Calculated properties

r2SCAN meta-GGA gives orthorhombic AgRh2Zn3 (Cmmm, orthorhombic) a cell parameter a of 4.227 Å, a lattice parameter b of 12.73 Å and a lattice constant c of 3.096 Å. r2SCAN meta-GGA predicts that monoclinic Al4Co2CuRu (C2/m, monoclinic) has a cell parameter a of 5.579 Å, a lattice parameter b of 5.577 Å and a lattice constant c of 6.857 Å. HSE06 hybrid DFT gives bismuth replacing silicon (Bi(Si)) in high-pressure clinoenstatite (MgO3Si) (1 in 8) a cell parameter a of 9.624 Å, a lattice parameter b of 8.974 Å, a lattice constant c of 5.167 Å, an average bond length at the dopant site (4 nearest neighbors) of 2.078 Å and a ΔV/V (per-atom volumes) of 5.956 %. HSE06 hybrid DFT predicts that Cd substituting for Sn in Sr2SnO4 (Cmce) (1 in 4) has a cell parameter a of 5.735 Å, a lattice parameter b of 12.58 Å, a lattice constant c of 5.844 Å, an average bond length at the dopant site (6 nearest neighbors) of 2.150 Å and a ΔV/V (per-atom volumes) of 1.675 %. r2SCAN meta-GGA gives As substituting for Te (site 1 of 4) in AgInGa4Te8 (C2) (6.25% As) a cell parameter a of 8.660 Å, a lattice parameter b of 11.87 Å, a lattice constant c of 8.634 Å, an average bond length at the dopant site (3 nearest neighbors) of 2.508 Å and a ΔV/V (per-atom volumes) of -2.314 %. r2SCAN meta-GGA predicts that Hf substituting for Ti in B11 TiAg (P4/nmm) (1 in 16) has a cell parameter a of 2.911 Å, a lattice constant c of 8.166 Å, an average bond length at the dopant site (12 nearest neighbors) of 2.918 Å and a ΔV/V (per-atom volumes) of 0.995 %. r2SCAN meta-GGA gives Sn substituting for Sb (next to 2 Se and 4 Te) in Ge2Sb2SeTe4 (Cm) (1 in 8) a cell parameter a of 13.51 Å, a lattice parameter b of 5.971 Å, a lattice constant c of 9.528 Å, an average bond length at the dopant site (6 nearest neighbors) of 3.089 Å and a ΔV/V (per-atom volumes) of 0.462 %. r2SCAN meta-GGA predicts that Zn substituting for Mn in MnCo2Al (Fm-3m) (1 in 8) has a cell parameter a of 5.680 Å, an average bond length at the dopant site (8 nearest neighbors) of 2.441 Å and a ΔV/V (per-atom volumes) of 0.992 %. r2SCAN meta-GGA gives Li substituting for Nb in L12 NbRu3 (Pm-3m) (1 in 8) a cell parameter a of 3.858 Å, an average bond length at the dopant site (12 nearest neighbors) of 2.670 Å and a ΔV/V (per-atom volumes) of -1.026 %. r2SCAN meta-GGA gives antimony replacing germanium (Sb(Ge)) (3-fold site) in monoclinic Ge3Hf2N8Si (Cm, monoclinic) (1 in 6) a cell parameter a of 10.30 Å, a lattice parameter b of 5.988 Å, a lattice constant c of 6.120 Å, an average bond length at the dopant site (3 nearest neighbors) of 2.036 Å and a ΔV/V (per-atom volumes) of 3.181 %. GGA-PBEsol predicts that silver replacing copper (Ag(Cu)) in orthorhombic Au6CuV (Pmmm, orthorhombic) (1 in 4) has a cell parameter a of 4.002 Å, a lattice parameter b of 4.026 Å, a lattice constant c of 8.088 Å, an average bond length at the dopant site (12 nearest neighbors) of 2.877 Å and a ΔV/V (per-atom volumes) of 0.931 %. r²SCAN+D3(BJ) predicts that Nb substituting for Ta (next to 4 S and 2 Se) in Ta3MoS6Se2 (Imm2) (1 in 6) has a cell parameter a of 3.323 Å, a lattice parameter b of 24.48 Å, a lattice constant c of 5.756 Å, an average bond length at the dopant site (6 nearest neighbors) of 2.500 Å and a ΔV/V (per-atom volumes) of -0.132 %.